DFT results

| formula | system | functional | remark | result |
|---|---|---|---|---|
| W/o-Hf0.5Zr0.5O2/W stack in short circuit ((001)-oriented Pca2_1 film, (110)-oriented metal) | 8 cation planes thick, ordered alloy, bcc W strained to fit the film, abrupt single-domain model, polarization counted from cubic fluorite, with Sr in place of all the outermost cations and 1 O removed for each outermost cation at its top interface | PBEsol on r²SCAN+rVV10 geometries | not checked against measurements; an energy is sensitive to the k-mesh | [E(P↑) − E(P↓)]/A 0.00 J/m2 |
| short-circuited metal-ferroelectric-metal capacitor with (001)-oriented Pca21 Hf0.5Zr0.5O2 and RuAl(110) electrodes | 8 cation planes thick, ordered alloy, CsCl-type RuAl strained to fit the film, abrupt single-domain model, polarization counted from cubic fluorite, with 1/2 O removed and 1/2 F added for each outermost cation at its top interface | spin-polarized r²SCAN+rVV10 on geometries relaxed without spin | not checked against measurements | [E(P↑) − E(P↓)]/A -0.25 J/m2 |
| zero-bias junction of w-AlN(0001) with Ti-terminated TiN(111) on both sides | 8 cation planes thick, rock-salt TiN strained to fit the film, abrupt single-domain model, with 2/3 N added for each outermost cation at its top interface | PBEsol with a finer k-mesh on r²SCAN+rVV10 geometries | not checked against measurements; an electrode reconstructed | [E(P↑) − E(P↓)]/A -3.31 J/m2 |
| short-circuited Ag(001)/PbZr0.5Ti0.5O3(001)/Ag(001) capacitor with a tetragonal P4mm film | 16 cation planes thick, ending in (Zr,Ti)O2 below and PbO above, ordered alloy, fcc Ag strained to fit the film, single domain | r²SCAN+rVV10 | not checked against measurements; an interface reacted | [E(P↑) − E(P↓)]/A -1.06 J/m2; top-contact voltage for zero energy difference between opposite polarizations, to linear order 0.70 V |
| polar orthorhombic Hf0.5Zr0.5O2(111) thin film (space group Pca2_1) with platinum (111) top and bottom electrodes shorted together | 6 cation planes thick, ordered alloy, fcc Pt strained to fit the film, abrupt single-domain model, polarization counted from cubic fluorite, with W in place of all the outermost cations and 1 O added for each outermost cation at its top interface | RPBE on r²SCAN+rVV10 geometries | not checked against measurements; an electrode reconstructed | [E(P↑) − E(P↓)]/A 0.18 J/m2 |
| Mo/o-ZrO2/Mo stack in short circuit ((001)-oriented Pca2_1 film, (110)-oriented metal) | 8 cation planes thick, bcc Mo strained to fit the film, abrupt single-domain model, polarization counted from cubic fluorite, with 1/2 O added for each outermost cation at its top interface | PBEsol with a finer k-mesh on r²SCAN+rVV10 geometries | not checked against measurements | [E(P↑) − E(P↓)]/A -0.12 J/m2 |
| shorted MIM capacitor with a wurtzite Al0.67Sc0.33N(0001) dielectric and Pt(111) electrodes | 8 cation planes thick, ordered alloy with zigzag chains of the rarer cation, fcc Pt strained to fit the film, abrupt single-domain model, with Hf in place of all the outermost cations at its top interface | spin-polarized r²SCAN+rVV10 on geometries relaxed without spin | not checked against measurements | [E(P↑) − E(P↓)]/A -0.77 J/m2 |
| a shorted capacitor of wurtzite Al0.67Sc0.33N (0001) on Pt(111) and under Nb-ended NbN(111) | 8 cation planes thick, ordered alloy with zigzag chains of the rarer cation, fcc Pt and rock-salt NbN strained to fit the film, abrupt single-domain model | spin-polarized r²SCAN+rVV10 on geometries relaxed without spin | not checked against measurements; the top electrode is strained by up to 5.0% | [E(P↑) − E(P↓)]/A 2.27 J/m2 |
| a shorted capacitor of polar (Pca21) Hf0.5Zr0.5O2 (001) between O-ended IrO2(100) electrodes | 8 cation planes thick, ordered alloy, rutile IrO2 strained to fit the film, abrupt single-domain model, polarization counted from cubic fluorite, with 1/2 O removed for each outermost cation at its top interface | PBEsol with a finer k-mesh on r²SCAN+rVV10 geometries | not checked against measurements; an electrode reconstructed | [E(P↑) − E(P↓)]/A 0.15 J/m2 |
| Mo/o-Hf0.5Zr0.5O2/Mo stack in short circuit ((001)-oriented Pca2_1 film, (110)-oriented metal) | 8 cation planes thick, ordered alloy, bcc Mo strained to fit the film, abrupt single-domain model, polarization counted from cubic fluorite, with Mo in place of all the outermost cations and 1 O added for each outermost cation at its top interface | LDA on r²SCAN+rVV10 geometries | not checked against measurements; an energy is sensitive to spin | [E(P↑) − E(P↓)]/A -1.05 J/m2 |
| short-circuited TiN(111)/Pca2_1-Hf0.5Zr0.5O2(001)/TiN(111) heterostructure with each electrode terminated by its Ti plane | 8 cation planes thick, ordered alloy, rock-salt TiN strained to fit the film, abrupt single-domain model, polarization counted from cubic fluorite, with W in place of all the outermost cations and 1 O added for each outermost cation at its top interface | RPBE on r²SCAN+rVV10 geometries | not checked against measurements | [E(P↑) − E(P↓)]/A -1.37 J/m2 |
| Ru/o-HfO2/Ru stack in short circuit ((111)-oriented Pca2_1 film, (0001)-oriented metal) | 6 cation planes thick, hcp Ru strained to fit the film, abrupt single-domain model, polarization counted from cubic fluorite, with 1/2 F added for each outermost cation at its top interface | PBEsol with a finer k-mesh on r²SCAN+rVV10 geometries | not checked against measurements | [E(P↑) − E(P↓)]/A -0.29 J/m2 |
| short-circuited TiN(111)/Pca2_1-ZrO2(001)/TiN(111) heterostructure with each electrode terminated by its Ti plane | 8 cation planes thick, rock-salt TiN strained to fit the film, abrupt single-domain model, polarization counted from cubic fluorite, with 1/2 O added for each outermost cation at its top interface | RPBE on r²SCAN+rVV10 geometries | not checked against measurements | [E(P↑) − E(P↓)]/A -0.05 J/m2 |